Sn3GeO8 in C2/m / r²SCAN / theoretical largest gap near EF 1.763 eV / theoretical HOMO-LUMO energy gap ΔEHL 1.763 eV
trigonal Te (10-11) surface in P3121, 9.5 Å slab / GGA-PBEsol / slab thickness d between the centres of the outermost atoms 6.112 Å
chalcopyrite-type ZnSnSb2 (110) surface, 4.4 Å slab / r²SCAN / surface energy 0.46 J m-2
Cs2PdCl4 in P4/mmm, gallium replacing palladium, substituted fraction x = 1/4 / GGA-PBEsol / length of lattice vector a 7.284 Å / length of lattice vector c 4.838 Å / avg. dopant–NN distance (4 neighbors) 2.178 Å / relative variation of the volume per atom 2.001 %
GaAl2As2P (11-20) surface in P3m1, 7.9 Å slab / HSE06@PBE / theoretical min. direct gap 2.158 eV
orthorhombic Bi2Se3 (001) surface, 5.7 Å slab / vdW-DF2 (remark: doubtful: it includes the strain energy of another functional's geometry) / surface energy 0.34 J m-2
GaNbO4 (001) surface in C2/m, 12.6 Å slab / r²SCAN / electron affinity χ 3.44 eV
MgSnAs2 in R3m, (11-20) surface, 8.6 Å film / GGA-PBE / ionization energy 5.08 eV
costibite (CoSbS), (010) surface, 9.6 Å slab / PET-OMat-S (machine-learned potential) / surface energy 1.19 J m-2
2H-GaCuO2 (10-10) surface in P63/mmc, 13.1 Å slab / r2SCAN+D3(BJ)-ATM / surface energy 1.06 J m-2
SnSiGeO6 in P1 / rigid-ion Morse (force field) / volume 16.2 Å³ per atom
WMo2Si6 in C222 / GGA-PBEsol (remark: without LO-TO splitting) / top zone-centre optical mode 422 cm^-1